First-principles data

| Formula | Case | Theory | Remark | Result |
|---|---|---|---|---|
| α-cristobalite SiO2(101) with a single-silanol density of 4.9 nm⁻² | band of the antisymmetric Hf-O stretch of OH bonded to Hf (one mode per cell) at the reacting site before the step Hf-O-H* + Zr(NMe2)4 → Hf-O-Zr(NMe2)3* + HNMe2 (earlier: HfCl4 binds at O-H and loses Cl as HCl, then H2O replaces the grafted group's Cl with OH, releasing HCl (three times)), supercell cross-section 1.6 nm² | rev-vdW-DF2 | - | avg. bond length (stretching bonds) 2.038 Å |
| clean Ru(0001) surface | band of the C-H stretch of CH3 bonded to N (the 4th highest in wavenumber of 7 such; 5 modes per cell) at the reacting site after the step Ta(NMe2)5 → Ta(NMe2)4* + NMe2*, supercell cross-section 1.0 nm² | r2SCAN+rVV10 | the product may have lower forms | avg. bond length (stretching bonds) 1.101 Å; bond-projected interatomic force constant in Cartesian coordinates 27.5 eV/Å² |
| unpassivated Ge(100) reconstructed into asymmetric dimers with p(2×2) periodicity | band of the Hf-N stretch of N bonded to two C and Hf (mixed with the rock of CH3 bonded to N; symmetric N-C stretch of CH3 bonded to N; one mode per cell) at the reacting site after the step Hf(NMe2)4 → Hf(NMe2)3* + NMe2*, supercell cross-section 1.3 nm² | rev-vdW-DF2 | the product may have lower forms | avg. bond length (stretching bonds) 2.007 Å |
| Si(110) surface with all other sites capped by H | band of the antisymmetric C-H stretch of CH3 bonded to Ge (2 modes per cell) at the reacting site before the step CH3* + H* → CH4(g) (at two bonded surface atoms (Ge-CH3 and Ge-H)), supercell cross-section 1.3 nm² | r2SCAN+rVV10 | - | avg. bond length (stretching bonds) 1.090 Å; bond-projected interatomic force constant in Cartesian coordinates 31.2 eV/Å² |
| amorphous InGaZnO4 surface with 6.9 OH groups per nm² | band of the C-N stretch of NH bonded to C and Si (mixed with the rock of CH3 bonded to C; Si-N stretch of NH bonded to C and Si; one mode per cell) at the reacting site before the step O-SiH2(NHtBu)* + H2O → O-SiH2(OH)* + tBuNH2 (earlier: SiH2(NHtBu)2 binds at O-H and loses NHtBu as tBuNH2), supercell cross-section 1.2 nm² | rev-vdW-DF2 | one small patch, and a learned potential made the glass | avg. bond length (stretching bonds) 1.488 Å |
| hydroxylated (-111)-oriented monoclinic HfO2 surface with 2.3 × 10¹⁴ terminal and 2.3 × 10¹⁴ bridging OH per cm² | band of the O-H stretch of hydrogen-bonded OH bonded to two Hf (the higher in wavenumber of 2 such; one mode per cell) at the reacting site after the step O-H* + SiCl4 → O-SiCl3* + HCl, supercell cross-section 1.3 nm² | rev-vdW-DF2 | the product may have lower forms | avg. bond length (stretching bonds) 0.995 Å |
| β-Si3N4(0001) with 6.0 NH2 and 6.0 NH per nm² | band of the N-H stretch of hydrogen-bonded NH2 bonded to Hf and Si (the higher in wavenumber of 2 such; one mode per cell) at the reacting site before the step N-H* + N-Hf(NH2)3* → (N)2Hf(NH2)2* + NH3 (earlier: HfCl4 binds at N-H and loses Cl as HCl, then NH3 replaces the grafted group's Cl with NH2, releasing HCl (three times)), 1.5 nm² cell | rev-vdW-DF2 | - | avg. bond length (stretching bonds) 1.033 Å |
| AlN(10-10) fully covered with Al–NH2 and N–H groups (one adsorbate per top-layer Al or N) | band of the symmetric N-H stretch of weakly hydrogen-bonded NH2 bonded to Hf (one mode per cell) at the reacting site before the step N-H* + N-Hf(NH2)3* → (N)2Hf(NH2)2* + NH3 (earlier: HfCl4 binds at N-H and loses Cl as HCl, then NH3 replaces the grafted group's Cl with NH2, releasing HCl (three times)), supercell cross-section 0.9 nm² | GGA-PBEsol | another conformer than in r2SCAN+rVV10 | avg. bond length (stretching bonds) 1.027 Å |
| surface-hydroxylated α-Al2O3(0001) with bridge-bonded OH at an areal density of 15.3 nm⁻² | band of the O-H stretch of weakly hydrogen-bonded OH bonded to two Al (the lower in wavenumber of 2 such; 2 modes per cell) at the reacting site after the step Ru(chd)(CO)3 → Ru(chd)(CO)2* + CO (chd = 1,3-cyclohexadiene), supercell cross-section 1.4 nm² | rev-vdW-DF2 | the product may have lower forms | avg. bond length (stretching bonds) 0.973 Å |